Computed values

Crystal	Symmetry	System	expt.	Functional	Remark	Calculated energy band gap [eV]
orthorhombic Pb8S2Se3Te3	Pmm2	-1% uniaxial strain along [001]	-	HSE06@PBE	-	0.71
trigonal Al2NP	P3m1	+2.4% uniaxial strain along [1-100], other dimensions held	-	r2SCAN+D3(BJ)	-	0.00
Sr2ZrPbO6	Amm2	on the lattice of Sr2ZrTiO6	-	DFT-r2SCAN	-	2.04
As	-	sheet, +3% uniaxial strain in its plane, at right angles to a shortest lattice vector, other dimensions held	-	DFT-HSE06	-	0.92
PbCdS2	R-3m	on the lattice of PbCdSe2	-	DFT (LDA)	-	0.82
InGa2Sb2As	P3m1	-	-	RPBE	-	0.00
orthorhombic ZrGe2SiO8	Cmmm	-	-	DFT-PBEsol	-	2.13
D022 TiAl3	I4/mmm	+3% biaxial strain in the (001) plane, other dimensions held	unstrained TiAl3 (phase not stated): band gap = 0 eV (metallic, no gap)	DFT (LDA)	-	0.00
Y2Sc2GaN5	R3m	-	-	DFT-PBEsol	-	0.30
tetragonal ordered Ge0.5Si0.5S2	I-4	+3.6% uniaxial strain along [110], other dimensions held	-	RPBE	-	2.41
orthorhombic LuAgSe2	P212121	-1.2% uniaxial strain along [100]	-	HSE06@PBE	-	2.19
trigonal ordered Sn0.5Si0.5C	P3m1	P3m1 order with 38% unlike pairs	-	HSE06@PBE	-	1.98
monoclinic GaAl5Sb6	Pm	-	-	r2SCAN+rVV10	-	1.17
ZrSi3O8	Cmmm	on the lattice of GeSi3O8	-	DFT-PBEsol	-	3.09
trigonal Mo2Cu	P-3m1	-	-	DFT-PBEsol	-	0.00
platinum disulphide	-	nanosheet, +1% biaxial strain in its plane	-	GFN1-xTB (tight binding)	-	1.43
orthorhombic Al2ZrO5	Cmcm	+3% biaxial strain in the (001) plane, other dimensions held	-	HSE03	-	6.09
trigonal CaZn2P2	P-3m1	-2% uniaxial strain along [0001]	-	HSE06@PBE	-	1.43
wurtzite ZnSe	P63mc	-1.5% biaxial strain in the (0001) plane	unstrained ZnSe (wurtzite, P63mc): band gap = 2.8 eV	WC	-	1.05
tetragonal HfSiZr2O8	I-42m	-	-	HSE03	-	5.54
HfZrTi2O8	P2	+1% uniaxial strain along [010]	-	mBJ	-	4.00
BeTe	F-43m	-	band gap = 2.8 eV (indirect)	DFT-PBE	-	2.47
tetragonal lead scandium tantalum oxide	P4/mmm	-	-	GW (G₀W₀@PBE)	doubtful: the step to a band edge, which was taken from another method's bands, may not hold here	2.58
trigonal W2MoO9	P-3m1	+3% biaxial strain in the (0001) plane	-	HSE06@PBE	-	1.83
monoclinic CsLuC2O6	C2/c	+2% uniaxial strain along [100], other dimensions held	-	DFT-PBE	-	4.26
GeBiSbTe4	P2/m	-	GeBiSbTe4 (trigonal, R-3m): band gap = 0.2 eV	HSEsol	-	0.00
rhombohedral Li2SnMoO6	R-3	-4.5% biaxial strain in the (0001) plane, other dimensions held	-	DFT-PBE	-	2.67
rhombohedral ScZnInO4	R3m	-1.6% uniaxial strain along [11-20]	-	PBE0	-	4.17
Li2MnV3O8	R3m	-0.5% uniaxial strain along [0001]	-	DFT-PBE	-	0.27
CoAuSi2	Pmn21	-1.2% uniaxial strain along [100]	-	DFT-PBEsol	-	0.00
tetragonal magnesium dihydride	-	at 16 GPa	-	PBE+D4	-	3.72
monoclinic ZrTa5C6	P2/m	-	-	WC	-	0.00